## ferroelectric orthorhombic ZrO₂(100)/cubic Rb₂PtCl₆(100) junction
r2SCAN+rVV10 results
work of separation: 0.295 J/m²
shortest distance across: 2.88 Å
interface dipole: 1.15 eV

## monoclinic TaSe₃(001)/tetragonal TiSb₂(112) junction
r2SCAN+rVV10 results
work of separation: 0.698 J/m²
shortest distance across: 2.56 Å
contact potential: 1.07 eV

## cubic SrO(100)/rhombohedral CdCN₂(011̄2) junction
r2SCAN+rVV10 results
work of separation: 0.582 J/m²
shortest distance across: 2.29 Å
interface dipole: -0.959 eV

## orthorhombic W₂C(010)/cubic RuAl(110) junction
r2SCAN+rVV10 results
work of separation: 4.84 J/m²
shortest distance across: 2.05 Å
contact potential: -0.156 eV

## tetragonal BaTiO₃(110)/orthorhombic BaCu₂Se₂(100) junction
r2SCAN+rVV10 results
work of separation: 1.48 J/m²
shortest distance across: 2.51 Å
interface dipole: -0.209 eV

## α-Pt₂Si(101)/trigonal CaMg₂Sb₂(0001) junction
r2SCAN+rVV10 results
remark: this method failed a lab check: work of separation
work of separation: 1.60 J/m²

## fcc Ag(111)/hexagonal Al₅C₃N(0001) junction
r2SCAN+rVV10 results
remark: this method failed a lab check: work of separation
work of separation: 0.953 J/m²

## monoclinic MnPS₃(001)/tetragonal KN₃(100) junction
r2SCAN+rVV10 results
work of separation: 0.227 J/m²
shortest distance across: 3.11 Å
interface dipole: -0.105 eV

## cubic GaSb(100)/cubic Th₃P₄(100) junction, coincidence cell 2
r2SCAN+rVV10 results
work of separation: 1.23 J/m²
shortest distance across: 2.42 Å
interface dipole: 0.739 eV

## half-Heusler LiZnN(100)/monoclinic ZrO₂(111̄) junction
r2SCAN+rVV10 results
work of separation: 1.07 J/m²
shortest distance across: 1.89 Å
interface dipole: 0.200 eV

## P-3m1 BaMg2As2(0001) on P63/mmc SrIn2P2(0001)
r2SCAN+rVV10 results
work of separation: 1.07 J/m²
shortest distance across: 2.68 Å
interface dipole: -0.924 eV

## tetragonal Ir₃Si(101)/hexagonal Cd(0001) junction, coincidence cell 3
r2SCAN+rVV10 results
work of separation: 2.41 J/m²
shortest distance across: 2.66 Å
contact potential: 1.28 eV

## AlB2-type YSi₂(101̄0)/fcc Cu(100) junction
r2SCAN+rVV10 results
work of separation: 2.73 J/m²
shortest distance across: 2.22 Å
contact potential: -0.0379 eV

## fcc Al(111)/CsCl-type YbIn(111) junction, coincidence cell 3
r2SCAN+rVV10 results
work of separation: 1.82 J/m²
shortest distance across: 2.77 Å
contact potential: -0.0703 eV

## C15 HfMo₂(100)/orthorhombic Bi₂SiO₅(100) junction
r2SCAN+rVV10 results
remark: this method failed a lab check: work of separation
work of separation: 4.25 J/m²

## cubic InAs(110)/tetragonal CuInSe₂(110) junction
r2SCAN+rVV10 results
work of separation: 1.21 J/m²
shortest distance across: 2.34 Å
interface dipole: -0.237 eV